Calculated properties

According to ωB97M-V/SMD//B3LYP-D4, the aqueous cleavage of the Si-N bond of Si(NH2)2(OH)-NHSiH3 (a cluster model of silicon nitride) by HF (6 further explicit waters, etchant at 1 mol/L, associative path) (remark: this method missed its lab check) has an E_elec(RC) rel. to isolated reactants of -84.8 kJ/mol, a relative electronic energy of TS1 (Si–O bond forming, separated reactants = 0) of -68.2 kJ/mol, a ΔE_elec of the first intermediate (adduct) vs. separated reactants of -89.4 kJ/mol, an electronic energy of TS2 (H transfer) relative to the separated reactants of -80.8 kJ/mol, an electronic energy of the second reaction intermediate (adduct) measured from the reactants at infinite separation of -81.7 kJ/mol and an electronic energy of TS3 (H transfer) relative to the separated reactants of -75.4 kJ/mol.

At the ωB97M-V/SMD//B3LYP-D4 level, Ge–Si bond cleavage in GeH3-SiH3 (SiGe cluster model) by HF2⁻ and NH4⁺ in aqueous solution (1 M pre-complexed etchant, +3 explicit H2O, direct reaction, no adduct formed) (remark: this method missed its lab check) shows an E_elec(RC) rel. to isolated reactants of -17.6 kJ/mol, an electronic energy of the transition state in which Ge-F forms, Ge-Si breaks and one H is transferred, measured from the separated reactants of 122.5 kJ/mol and a relative electronic energy of the product complex (separated reactants set to zero) of -30.0 kJ/mol.

At the ωB97M-V/SMD//B3LYP-D4 level, the aqueous scission of the silicon–nitrogen bond in SiF3-NHSi(CH3)3 (a molecular model for SiCN) by HF in the presence of H3O⁺ (3 additional explicit water molecules, 1 M preassociated etchant, associative pathway) (remark: this method missed its lab check) shows an E_elec(RC) rel. to isolated reactants of -32.2 kJ/mol, an Eel(adduct intermediate) − Eel(separated reactants) of -107.6 kJ/mol, an electronic energy of the second saddle point (Si-N breaking) relative to the separated-reactant asymptote of -42.3 kJ/mol and a relative electronic energy of the product complex (separated reactants set to zero) of -156.2 kJ/mol.

According to ωB97M-V/SMD//B3LYP-D4, the oxidative attack of H2O2 on the Si–Ge bond of the SiH2(GeH3)–GeH3 cluster model of SiGe in water (single-step oxidation mechanism, +1 explicit H2O, 1 M etchant) (remark: this method missed its lab check) has an E_elec(RC) rel. to isolated reactants of -18.9 kJ/mol, an electronic energy of the transition state relative to the separated reactants (Si-O forms, Ge-O forms, Si-Ge breaks and O-O breaks) of 92.4 kJ/mol and a relative electronic energy of the product complex (separated reactants set to zero) of -447.2 kJ/mol.

At the ωB97M-V/SMD//B3LYP-D4 level, the aqueous cleavage of the Si-O bond of SiF3-OSn(OH)3 (a cluster model of a silicate of Sn) by HF with H3O⁺ (3 further explicit waters, etchant at 1 mol/L, its parts already together, associative path) (remark: this method missed its lab check; includes the metal's uptake of water; the metal may hold too few waters; forms with a further bridge, which can be much lower, were left out) shows an E_elec(RC) rel. to isolated reactants of -141.9 kJ/mol, a TS1 electronic energy relative to infinitely separated reactants (Si-F bond forming, H transferring) of -123.2 kJ/mol, a ΔE_elec of the first intermediate (adduct) vs. separated reactants of -159.6 kJ/mol, an electronic energy of TS2 (H transfer) relative to the separated reactants of -133.3 kJ/mol, an electronic energy of the second reaction intermediate (adduct) measured from the reactants at infinite separation of -146.4 kJ/mol and an electronic energy change from the separated reactants to the third transition state, in which a new Si–O bond is formed of -134.5 kJ/mol.

At the ωB97M-V/SMD//B3LYP-D4 level, Si–N bond cleavage in SiF3-NHSi(CH3)3 (a cluster model of SiCN) by H3PO4 in aqueous solution (plus 3 explicit H2O, etchant conc. 1 M, proceeding associatively) (remark: this method missed its lab check) shows an E_elec(RC) rel. to isolated reactants of -30.0 kJ/mol, a relative electronic energy of TS1 (Si–O bond forming, separated reactants = 0) of -36.7 kJ/mol, a ΔE_elec of the first intermediate (adduct) vs. separated reactants of -54.4 kJ/mol, an electronic energy of TS2 (H transfer) relative to the separated reactants of -48.3 kJ/mol, an electronic energy of the second reaction intermediate (adduct) measured from the reactants at infinite separation of -92.3 kJ/mol and an electronic energy change from the separated reactants to the third transition state, in which a new Si–O bond is formed of -65.4 kJ/mol.

According to ωB97M-V/SMD//B3LYP-D4, the breaking by HF in the presence of H3O⁺, in water, of the Si-Si bond of an edge SiHF-Si on a ten-atom silicon cage capped with H (a (100)-face cluster model of silicon) (3 additional explicit water molecules, 1 M preassociated etchant, associative pathway) (remark: this method missed its lab check) has an E_elec(RC) rel. to isolated reactants of -31.1 kJ/mol, a TS1 electronic energy relative to infinitely separated reactants (Si-F bond forming, H transferring) of -23.5 kJ/mol, an Eel(adduct intermediate) − Eel(separated reactants) of -25.1 kJ/mol, a ΔE(TS2) relative to separated reactants, Si-Si bond cleavage with 2 H transfers of 41.4 kJ/mol and a relative electronic energy of the product complex (separated reactants set to zero) of -126.3 kJ/mol.

At the ωB97M-V/SMD//B3LYP-D4 level, the aqueous oxidation of the Si-Si bond of SiF3-SiH2PH2 (a cluster model of phosphorus-doped silicon) by H2O2 (explicit solvation by 3 extra waters, 1 molar etchant, oxidation in more than one elementary step) (remark: this method missed its lab check) shows an E_elec(RC) rel. to isolated reactants of -31.1 kJ/mol, a relative electronic energy of TS1 (Si–O bond forming, separated reactants = 0) of -23.8 kJ/mol, a ΔE_elec of the first intermediate (adduct) vs. separated reactants of -25.5 kJ/mol, an electronic energy of TS2 (H transfer) relative to the separated reactants of -18.4 kJ/mol, an electronic energy of the second reaction intermediate (adduct) measured from the reactants at infinite separation of -23.9 kJ/mol and an electronic energy of the third transition state relative to the separated reactants (Si-O forms, Si-Si breaks, O-O breaks and H transfer) of 5.1 kJ/mol.